Q: What does HSE06 + spin-orbit coupling give for electrons in Ca2NbN3 (C2/c)?
A: The thermoelectric power at 300 K and a carrier density of 1e+18 cm⁻³ is -483 μV/K, the thermoelectric power at 300 K and a carrier density of 1e+19 cm⁻³ is -288 μV/K, the thermoelectric power at 300 K and a carrier density of 1e+20 cm⁻³ is -116 μV/K and the thermoelectric power at 300 K and a carrier density of 1e+21 cm⁻³ is -32 μV/K.

Task: estimate the r2SCAN + spin-orbit coupling result for holes in trigonal ordered In0.25Ga0.75N (P3m1) (remark: The undoped crystal's own electrons and holes change the coefficient by 10 μV/K or more up to 10¹⁸ per cm³ at 900 K, and the second set's often at heavier doping and lower temperature too. Those values hang on the gap, and on giving electrons and holes the same relaxation time. r2SCAN usually makes a gap too narrow. HSE06 gives these bands a gap of 1.85 eV).
Answer: thermoelectric power at 300 K and a carrier density of 1e+18 cm⁻³ 633 μV/K, thermoelectric power at 300 K and a carrier density of 1e+19 cm⁻³ 435 μV/K, thermoelectric power at 300 K and a carrier density of 1e+20 cm⁻³ 237 μV/K and thermoelectric power at 300 K and a carrier density of 1e+21 cm⁻³ 55 μV/K

Task: estimate the HSE06 + spin-orbit coupling result for holes in monoclinic Ca2TeO5 (C2/c).
Answer: thermoelectric power at 300 K and a carrier density of 1e+18 cm⁻³ 601 μV/K, thermoelectric power at 300 K and a carrier density of 1e+19 cm⁻³ 403 μV/K, thermoelectric power at 300 K and a carrier density of 1e+20 cm⁻³ 213 μV/K and thermoelectric power at 300 K and a carrier density of 1e+21 cm⁻³ 75 μV/K

Q: What does r2SCAN + spin-orbit coupling give for holes in triclinic BaAg2SiTe3Se (P1) (remark: The undoped crystal's own electrons and holes change the coefficient by 10 μV/K or more up to 10¹⁹ per cm³ at 600 K and up to 10¹⁹ at 900 K, and the second set's often at heavier doping and lower temperature too. Those values hang on the gap, and on giving electrons and holes the same relaxation time. r2SCAN usually makes a gap too narrow. HSE06 gives these bands a gap of 0.55 eV)?
A: The thermoelectric power at 300 K and a carrier density of 1e+18 cm⁻³ is 355 μV/K, the thermoelectric power at 300 K and a carrier density of 1e+19 cm⁻³ is 175 μV/K and the thermoelectric power at 300 K and a carrier density of 1e+20 cm⁻³ is 50 μV/K.

Q: What does HSE06 + spin-orbit coupling give for electrons in C4H8Li2O8 (P-1)?
A: The thermoelectric power at 300 K and a carrier density of 1e+18 cm⁻³ is -684 μV/K, the thermoelectric power at 300 K and a carrier density of 1e+19 cm⁻³ is -485 μV/K, the thermoelectric power at 300 K and a carrier density of 1e+20 cm⁻³ is -287 μV/K and the thermoelectric power at 300 K and a carrier density of 1e+21 cm⁻³ is -89 μV/K.

Q: What does HSE06 + spin-orbit coupling give for electrons in rhombohedral WTeO6 (R-3)?
A: The thermoelectric power at 300 K and a carrier density of 1e+18 cm⁻³ is -519 μV/K, the thermoelectric power at 300 K and a carrier density of 1e+19 cm⁻³ is -322 μV/K, the thermoelectric power at 300 K and a carrier density of 1e+20 cm⁻³ is -143 μV/K and the thermoelectric power at 300 K and a carrier density of 1e+21 cm⁻³ is -38 μV/K.

Q: What does HSE06 + spin-orbit coupling give for holes in orthorhombic CsMnO4 (Pnma) (remark: The holes are so heavy that they may hop rather than move in bands, which the calculation assumes)?
A: The thermoelectric power at 300 K and a carrier density of 1e+18 cm⁻³ is 811 μV/K, the thermoelectric power at 300 K and a carrier density of 1e+19 cm⁻³ is 613 μV/K, the thermoelectric power at 300 K and a carrier density of 1e+20 cm⁻³ is 415 μV/K and the thermoelectric power at 300 K and a carrier density of 1e+21 cm⁻³ is 221 μV/K.

Task: estimate the HSE06 + spin-orbit coupling result for electrons in cubic RbAlO2 (Fd-3m).
Answer: thermoelectric power at 300 K and a carrier density of 1e+18 cm⁻³ -373 μV/K, thermoelectric power at 300 K and a carrier density of 1e+19 cm⁻³ -185 μV/K and thermoelectric power at 300 K and a carrier density of 1e+20 cm⁻³ -54 μV/K